DFT results

* GeS2 (Fdd2, #43), +0.8% strain applied along the [010] axis: r2SCAN-L computed band gap 2.61 eV [lab value: unstrained GeS2 (amorphous): optical gap = 3.07 eV]
* Cd2HgBeS4 (Pmm2, #25): DFT-PBEsol (remark: doubtful) ε∞ (isotropic average) 7.043, mean long-wavelength refractive index 2.654
* MgGa2 (C2/c, #15): DFT (LDA) computed band gap 0.00 eV
* AgYSSe (R3m): DFT-PBEsol θD from elastic constants 218.2 K
* Ir3Ru (Imm2, #44): HSEsol+SOC volume per atom 13.6 Å³/atom
* SnSi2 (C2/m, #12): DFT-PBEsol lowest ω_opt(Γ) (< 0 if imaginary) 66.17 1/cm, directionally averaged lattice thermal conductivity κL at 300 K 27.90 W m⁻¹ K⁻¹, average lattice thermal conductivity of the isotopically pure crystal at 300 K 29.97 W m⁻¹ K⁻¹
* PtPdSe4 (P2_1/c, #14), (001) biaxial strain, ε∥ = +4.5%, ε⊥ = 0: M06-2X computed band gap 3.17 eV
* BaLaZn2Si2 (P-3m1, #164), (0001) biaxial strain, ε∥ = +2%, ε⊥ = 0: SevenNet-l3i5 (machine-learned potential) lowest ω_opt(Γ) (< 0 if imaginary) 51.08 1/cm
* CdMg3Se4 (R-3m): DFT-r2SCAN crystallographic density Dx 4.918 g cm⁻³, avg. NN distance rNN 2.755 Å, a-axis length 3.910 Å, cell parameter along the c axis 38.35 Å, mean distance d_avg of the 6 nearest atoms from the Se site 2.766 Å
* ordered NaLi2P0.5Sb0.5 (Pmm2, #25): QSGW computed band gap 1.80 eV
* HfNb2TaN4 (P3m1, #156): MS0 ΔEf -1.26 eV atom⁻¹
* HfMnAu4 (C2/m, #12): r2SCAN+rVV10 ΔEf -0.48 eV atom⁻¹